First-principles data

compound, system, theory, remark, Δγ_GB (specific resistance change from the clean GB) [fΩ m²], area-specific resistance [fΩ m²], electron reflection coefficient R (mean) [%], "area-normalised Landauer conductance, G/A [×10¹⁵ S/m²]"
oxygen impurity at a Σ13 (431)/[-111] symmetric tilt grain boundary in face-centered cubic copper, "Cu-site substitution, solute areal density 1.02 nm⁻²", r2SCAN + Landauer transport, this method missed its lab check on pure metals' clean boundaries; may not be converged, 0.14, 0.281, 24.5, 0.8734